{"formula": "triclinic Hg₂CdZn₃S₆", "sg": "#1", "xc": "r²SCAN", "V/N [Å3/atom]": 22}
{"formula": "triclinic Al₃GaMg₂O₈", "sg": "#1", "xc": "r²SCAN", "cell length a [Å]": 3.100, "b lattice parameter [Å]": 5.375, "unit-cell edge length c [Å]": 8.575}
{"formula": "r-BN", "case": "2D form, 1L", "xc": "LDA", "E_form [eV per atom]": -1.5}
{"formula": "Ba3HfSn2O9", "sg": "P4/mmm", "xc": "r2SCAN+rVV10", "calculated largest gap near EF [eV]": 2.233, "calculated energy separation between the highest filled and lowest empty states [eV]": 2.233}
{"formula": "rhombohedral Pt₂PBr", "sg": "#160", "xc": "PBE", "electronic density of states near the Fermi level (within about 0.2 eV) [states/eV per atom]": 0.224, "Fermi velocity averaged over the Fermi surface [10⁵ m/s]": 3.644}
{"formula": "zinc-blende CuO", "case": "N substituting for O, with 25% nitrogen", "xc": "BLYP", "electronic density of states near the Fermi level (within about 0.4 eV) [states/eV per atom]": 0.808}
{"formula": "rhombohedral NbTaC₂ (101̄0)", "sg": "#166", "case": "film thickness 5.4 Å", "xc": "PET-MAD-S 1.6 (machine-learned potential)", "specific surface energy [J m⁻²]": 3.5}
{"formula": "CuAl7", "sg": "Pmmm", "case": "(110) surface, 9.1 Å film", "xc": "PBEsol", "average nearest-neighbour interatomic distance [Å]": 2.709, "film thickness measured between the outermost atomic centers [Å]": 7.066, "minimum interatomic distance [Å]": 2.576}
{"formula": "stishovite (SiO2)", "sg": "P42/mnm", "case": "(100) surface, 12.6 Å film", "xc": "r²SCAN", "average nearest-neighbour interatomic distance [Å]": 1.739, "film thickness measured between the outermost atomic centers [Å]": 12.25, "minimum interatomic distance [Å]": 1.683}
{"formula": "monoclinic TiHf₂Se₆", "sg": "#12", "case": "2D form, 1L", "xc": "r2SCAN+rVV10", "IP [eV]": 5.7}
{"formula": "ScBi2AlO6", "sg": "R3", "xc": "PBEsol", "E_form [eV per atom]": -2.3}
{"formula": "PdTe2", "sg": "P-3m1", "xc": "SevenNet-0 (machine-learned potential)", "E_form [eV per atom]": -0.4, "measured": "formation enthalpy = -0.2617 eV/atom (298.15 K, solution calorimetry)"}
{"formula": "orthorhombic Ga₃As₂Sb", "sg": "#44", "xc": "PBE", "cell length a [Å]": 4.189, "b lattice parameter [Å]": 12.55, "unit-cell edge length c [Å]": 5.909, "D_calc [g cm⁻³]": 5.139, "average nearest-neighbour interatomic distance [Å]": 2.527, "minimum interatomic distance [Å]": 2.503}
{"formula": "beta-TaNO (001)", "case": "film thickness 7.7 Å", "xc": "PBE0@PBE", "IP [eV]": 7.9}
{"formula": "trigonal InCuNi (112̄0)", "sg": "#156", "case": "film thickness 4.2 Å", "xc": "LDA", "vacuum work function [eV]": 4.7}
{"formula": "silver subfluoride (Ag2F)", "sg": "P-3m1", "case": "(11-20) surface, 5.9 Å film", "xc": "r²SCAN", "electronic density of states near the Fermi level (within about 0.2 eV) [states/eV per atom]": 0.142}
{"formula": "In3P2As", "sg": "I-4m2", "xc": "PET-OMAD-S (machine-learned potential)", "V/N [Å3/atom]": 26}
{"formula": "tetragonal Al₃ScY₂La₂O₁₂", "sg": "#81", "xc": "MACE-MPA-0+D3(BJ) (machine-learned potential)", "V/N [Å3/atom]": 11}
{"formula": "cubic HfOS", "sg": "#198", "xc": "LDA", "calculated minimum direct energy gap [eV]": 3.347}
{"formula": "Al8C3Si3", "sg": "P-1", "xc": "PBEsol", "electronic density of states near the Fermi level (within about 0.4 eV) [states/eV per atom]": 0.262}
{"formula": "monoclinic Al₃Cu₂Ni", "sg": "#10", "case": "neutral vacancy on the Al sublattice (site 4 of 4), 24-atom supercell", "xc": "PBE", "mean outward relaxation of the nearest neighbours around the defect [Å]": -0.044, "maximum host-atom displacement Δr_max [Å]": 0.166}
{"formula": "orthorhombic InAl₃Sc₆N₁₀", "sg": "#38", "xc": "PET-OMat-S (machine-learned potential)", "Γ-point frequency of the computational cell's topmost phonon branch [cm^-1]": 746.2}
{"formula": "rhombohedral NbTaLi₂O₆", "sg": "#146", "xc": "LDA", "calculated band gap [eV]": 3.4}
{"formula": "HfTi2N3", "sg": "P-3m1", "xc": "PBEsol", "cell length a [Å]": 3.059, "unit-cell edge length c [Å]": 7.427}